trigonal Cu2GaAlO4 [P-3m1, trigonal], neutral antisite Cu on the Ga sublattice, under -1.2% of biaxial strain in the (0001) plane, 32-atom cell, from the pure elements by PBE+D3 (remark: doubtful: it includes the strain energy of another functional's geometry) => E_form 3.61 eV
1T-PtSSe, two-dimensional (2D) nanosheet, 1 layer by PBE+D3(BJ) (remark: doubtful) => ionization potential 6.34 eV
monoclinic Al3InGa2P3As3 [Cm, monoclinic], Sn substituting for P (site 1 of 2), 1 in 9 by PBE (remark: doubtful: it includes the strain energy of another functional's geometry) => substitutional energy 2.21 eV
tetragonal TiAg [P4/nmm, tetragonal], (100) surface plane, 4.3 Å film by PBE => D(E) averaged from about 0.2 eV below to about 0.2 eV above E_F 1.339 states/eV per atom
orthorhombic NaMnH4 [Cmmm, orthorhombic], (010) surface plane, 6.8 Å film by PBEsol => D(E) averaged from about 0.2 eV below to about 0.2 eV above E_F 0.207 states/eV per atom, spin polarization near the Fermi level -69.84 %, maximum spin magnetic moment on a single atom 2.764 μB
orthorhombic ordered AlP0.2As0.8 [Imm2, orthorhombic] by RPBE (remark: doubtful) => CBM effective mass 0.34 m_e
tetragonal NaYAsBr [P4/mmm, tetragonal], neutral Y self-interstitial, 32-atom cell by PBEsol => maximum displacement of a host atom from its unrelaxed position 3.684 angstrom
trigonal ordered Ga0.5Al0.5Sb [P3m1, trigonal] by PBE+D3(BJ) => atomic volume 29.2 Å³ per atom
tetragonal CaCo2P2 [I4/mmm, tetragonal], neutral antisite P on the Co sublattice, 25-atom cell, from the pure elements by LDA (remark: doubtful: it includes the strain energy of another functional's geometry) => E_form 2.73 eV
tetragonal HfZrSi2O8 [I-4m2, tetragonal] by PBE => atomic volume 11.2 Å³ per atom
rhombohedral ordered Cd0.4Zn0.6S [R3m, rhombohedral], (11-20) surface plane, 3.9 Å film by AM05 => surface energy 0.33 J/m^2
trigonal Ti3CN2 [P-3m1, trigonal] by PET-OMAD-S (machine-learned potential) => frequency of the lowest Γ-point optical mode (negative values denote imaginary frequencies) 189.6 1/cm
MoSeTe [Pm], sheet, 1 layer by rSCAN => calculated smallest valence-to-conduction band gap at the same k-point 1.435 eV
trigonal ordered Sn0.125Ge0.875 [P3m1, trigonal], Bi substituting for Sn, 1 in 4 by PBEsol => a-axis length 4.103 angstrom, lattice constant c 13.51 angstrom, doped-site bond distance d_avg, averaged over the 4 nearest neighbours 2.716 angstrom, change in cell volume per atom 1.022 %
orthorhombic Hf2ZrSnO8 [Pmmm, orthorhombic], neutral vacancy on the O sublattice (next to 3 Hf), 24-atom cell, from the pure elements by PBEsol (remark: doubtful) => E_form 7.13 eV
rhombohedral ordered AlP0.5As0.5 [R3m, rhombohedral], (11-20) surface plane, 7.9 Å film by LDA => calculated smallest valence-to-conduction band gap at the same k-point 1.484 eV
Cu2InAlO4 [P-3m1], (10-10) surface, 10.6 Å film by r2SCAN+D3(BJ)-ATM => ionization potential 4.86 eV
orthorhombic BeCo2O3 [Imm2, orthorhombic], neutral vacancy on the Be sublattice, 30-atom cell by PBEsol => net spin magnetization integrated over the cell 0.000 μB, maximum spin magnetic moment on a single atom 2.194 μB
zinc-blende aluminium nitride, neutral vacancy on the Al sublattice, 32-atom cell by LAK => net spin magnetization integrated over the cell 3 μB, maximum spin magnetic moment on a single atom 0.477 μB
monoclinic Ge3C2 [Cm, monoclinic] by PBE+D3(BJ) => D(E) averaged from about 0.4 eV below to about 0.4 eV above E_F 0.203 states/eV per atom
VPt2, (001) slab, about 13 Å thick by PBEsol => vacuum work function 5.35 eV
CoNi3Si4 [R3], Ga substituting for Si (next to 1 Co, 6 Ni and 6 Si), 1 in 16 by PBE => a-axis length 6.354 angstrom, lattice constant c 7.796 angstrom, doped-site bond distance d_avg, averaged over the 13 nearest neighbours 2.610 angstrom, change in cell volume per atom 0.630 %
triclinic MgAl4 [P-1, triclinic], (010) surface plane, 14.1 Å film by EAM (force field) (remark: doubtful) => surface energy 1.00 J/m^2
rhombohedral YInO3 (yttrium indate) [R32, rhombohedral], neutral vacancy on the Y sublattice, 30-atom cell by WC => net spin magnetization integrated over the cell 3 μB, maximum spin magnetic moment on a single atom 0.709 μB
cubic Cs2FeCdC6N6 [Fm-3m, cubic], neutral antisite C on the N sublattice, 32-atom cell by PBE => net spin magnetization integrated over the cell 1 μB, maximum spin magnetic moment on a single atom 0.638 μB
monoclinic Hf2ZrTiO8 [Pm, monoclinic] by MACE-MPA-0 (machine-learned potential) => atomic volume 11.6 Å³ per atom
GaSb (gallium(III) antimonide), (110) slab, about 11 Å thick, with P for the outermost Sb by HSE06@PBE => calculated smallest valence-to-conduction band gap at the same k-point 0.648 eV
HgZnSSe [R3m], (11-20) surface, 6.1 Å film by HSE06@PBE => calculated smallest valence-to-conduction band gap at the same k-point 2.225 eV
trigonal NaLi2Ga3S3Se3 [P31m, trigonal] by PBE => CBM effective mass 0.42 m_e
cubic indium mononitride by r²SCAN => VRH shear modulus G 54.59 GPa, Young's modulus E in the Hill approximation 144.9 GPa, elastic stiffness c11 178.2 GPa, elastic stiffness c12 120.3 GPa, elastic stiffness c44 83.45 GPa, Hill-averaged Poisson ratio 0.327
H-lanthanum orthoborate [P21/m, monoclinic], N substituting for O (site 1 of 2), 1 in 18 by PBE => net spin magnetization integrated over the cell 1 μB, maximum spin magnetic moment on a single atom 0.501 μB
orthorhombic TaVO5 [Pnma, orthorhombic], Sn substituting for Ta, 1 in 4 by SCAN (remark: doubtful) => net spin magnetization integrated over the cell 1 μB